Computed values

Within r2SCAN meta-GGA, SrBaPI [R3m, No. 160] is found to have a theoretical smallest direct band-gap energy E_g,dir of 1.78 eV.
SeBr3Cl [I-43m, No. 217] was studied in r2SCAN+D4, where its theoretical smallest direct band-gap energy E_g,dir equals 2.45 eV.
Within HSE06 hybrid DFT, Hf2TeO6 [Aea2, No. 41] is found to have a theoretical smallest direct band-gap energy E_g,dir of 4.62 eV.
Re3Se3SBr [P-1, No. 2] was studied in r2SCAN+rVV10, where its theoretical smallest direct band-gap energy E_g,dir equals 1.38 eV.
MnS [P63/mmc] was studied in HSE06 hybrid DFT, where its theoretical smallest direct band-gap energy E_g,dir equals 3.15 eV and its ρ_calc equals 4.11 g/cm³. Measurements on MnS (alabandite, Fm-3m) find a density of 4.05 g/cm³ (calculated from X-ray cell).
NaBO2 [R-3c] was studied in HSE06 hybrid DFT, where its theoretical smallest direct band-gap energy E_g,dir equals 4.84 eV, its ρ_calc equals 1.56 g/cm³ and its energy relative to the most stable decomposition products equals 58 meV/atom. Experimentally, NaBO2 (hexagonal, R-3c) has a density of 2.464 g/cm³.
Sc2Sr3O5Cl2 [I4/mmm, No. 139] was studied in r2SCAN0, where its theoretical smallest direct band-gap energy E_g,dir equals 7.27 eV, its ρ_calc equals 4.24 g/cm³ and its energy relative to the most stable decomposition products equals 0 meV/atom.
Within HSE06 hybrid DFT, CsBa7Ge3Bi [Pm] is found to have a theoretical smallest direct band-gap energy E_g,dir of 0.45 eV.